{"formula": "SnMoS3Te", "sg": "P3m1, no. 156", "xc": "rVV10", "density of states within about 0.2 eV of the Fermi level [states/eV per atom]": 0.179}
{"formula": "LaRhGe3", "sg": "I4mm", "xc": "optB88-vdW", "density of states within about 0.2 eV of the Fermi level [states/eV per atom]": 0.318}
{"formula": "ZrAuZn", "sg": "I4mm, no. 107", "xc": "GGA-PBEsol", "density of states within about 0.2 eV of the Fermi level [states/eV per atom]": 0.823, "mean Fermi velocity [10⁵ m/s]": 4.285, "shear modulus (Hill average) [GPa]": 35.19, "Young's modulus (Hill average) [GPa]": 97.10, "elastic constant C11 [GPa]": 143.7, "elastic constant C12 [GPa]": 130.1}
{"formula": "V4CoAg", "sg": "P4/mmm, no. 123", "case": "lattice fixed to that of Ti4CoAg", "xc": "WC", "density of states within about 0.2 eV of the Fermi level [states/eV per atom]": 1.521, "spin polarisation near the Fermi level [%]": 41.94, "largest spin moment on one atom [μB]": 1.172}
{"formula": "TiCuAl2", "sg": "P4/mmm, no. 123", "xc": "HSE", "density of states within about 0.2 eV of the Fermi level [states/eV per atom]": 0.339, "mean Fermi velocity [10⁵ m/s]": 5.939, "shear modulus (Hill average) [GPa]": 78.60, "Young's modulus (Hill average) [GPa]": 194.0, "elastic constant C11 [GPa]": 203.3, "elastic constant C12 [GPa]": 82.58}
{"formula": "Nb4Ni", "sg": "C2/m, no. 12", "xc": "HSE", "density of states within about 0.2 eV of the Fermi level [states/eV per atom]": 0.683}
{"formula": "Y3AuCu2", "sg": "P4/mmm, no. 123", "xc": "r²SCAN+D3(BJ)+SOC", "density of states within about 0.2 eV of the Fermi level [states/eV per atom]": 0.546}
{"formula": "TaNi5", "sg": "P-62m, no. 189", "case": "lattice fixed to that of VNi5", "xc": "HISS", "density of states within about 0.2 eV of the Fermi level [states/eV per atom]": 0.476}
{"formula": "MoPd3", "sg": "R-3m", "case": "+6.75% shear strain between [1-100] and [11-20]", "xc": "r²SCAN", "density of states within about 0.2 eV of the Fermi level [states/eV per atom]": 0.923, "mean Fermi velocity [10⁵ m/s]": 4.262, "energy relative to the unstrained cell [meV/atom]": 8.749, "shear stress [GPa]": 3.187}
{"formula": "MnP-type palladium monosilicide", "sg": "Pnma, no. 62", "case": "uniaxially strained by -3.6% along [001]", "xc": "MS0", "density of states within about 0.2 eV of the Fermi level [states/eV per atom]": 0.226, "energy relative to the unstrained cell [meV/atom]": 7.395, "uniaxial stress, positive in tension [GPa]": -4.707}
{"formula": "Mo7Au", "sg": "P4/mmm, no. 123", "xc": "DFT-LDA", "density of states within about 0.2 eV of the Fermi level [states/eV per atom]": 0.873}
{"formula": "TaMo2", "sg": "Fd-3m", "xc": "GGA-PBEsol", "density of states within about 0.2 eV of the Fermi level [states/eV per atom]": 1.061, "shear modulus (Hill average) [GPa]": 56.02, "Young's modulus (Hill average) [GPa]": 156.4, "elastic constant C11 [GPa]": 305.1, "elastic constant C12 [GPa]": 223.4, "elastic constant C44 [GPa]": 69.19}
{"formula": "Eu2CdBi2", "sg": "Cmc2_1, no. 36", "xc": "LDA+U", "density of states within about 0.2 eV of the Fermi level [states/eV per atom]": 0.061, "spin polarisation near the Fermi level [%]": 33.90, "largest spin moment on one atom [μB]": 6.765}
{"formula": "YAu2Ge2", "sg": "I4/mmm, no. 139", "case": "under an applied pressure of 6 GPa", "xc": "TM", "density of states within about 0.2 eV of the Fermi level [states/eV per atom]": 0.219}
{"formula": "VIr2Rh", "sg": "P4/mmm", "case": "+2% biaxial strain in the (110) plane, other dimensions held", "xc": "GGA-PBEsol", "density of states within about 0.2 eV of the Fermi level [states/eV per atom]": 0.575, "mean Fermi velocity [10⁵ m/s]": 4.643, "energy relative to the unstrained cell [meV/atom]": 26.09, "mean in-plane stress, positive in tension [GPa]": 14.62}
{"formula": "Hf4CN3", "sg": "Pmmm, no. 47", "xc": "r²SCAN-L", "density of states within about 0.2 eV of the Fermi level [states/eV per atom]": 0.291}
{"formula": "Ni2AuSn", "sg": "Cmcm, no. 63", "xc": "r²SCAN-L", "density of states within about 0.2 eV of the Fermi level [states/eV per atom]": 0.544}
{"formula": "SnPb2CGe2", "sg": "I-4m2", "xc": "GAM", "density of states within about 0.2 eV of the Fermi level [states/eV per atom]": 0.366}
{"formula": "TiAuB", "sg": "Cmcm, no. 63", "xc": "optB88-vdW", "density of states within about 0.2 eV of the Fermi level [states/eV per atom]": 0.384}
{"formula": "A15 Cr3Pt", "sg": "Pm-3n", "case": "at 6 GPa", "xc": "HSE", "density of states within about 0.2 eV of the Fermi level [states/eV per atom]": 0.962}
{"formula": "HfRhPtGa", "sg": "I-4m2, no. 119", "xc": "LDA (VWN)", "density of states within about 0.2 eV of the Fermi level [states/eV per atom]": 0.255, "mean Fermi velocity [10⁵ m/s]": 3.110}
{"formula": "TaIrCoNi", "sg": "I-4m2, no. 119", "xc": "PBEsol+SOC", "density of states within about 0.2 eV of the Fermi level [states/eV per atom]": 1.151, "largest spin moment on one atom [μB]": 0.794, "largest orbital moment on one atom, in size [μB]": 0.085}
{"formula": "AuIn5", "sg": "P4/mmm, no. 123", "xc": "WC", "density of states within about 0.2 eV of the Fermi level [states/eV per atom]": 0.475}
{"formula": "gold diantimonide", "sg": "Pnnm, no. 58", "case": "lattice fixed to that of PdSb2", "xc": "GGA-PBEsol", "density of states within about 0.2 eV of the Fermi level [states/eV per atom]": 0.451}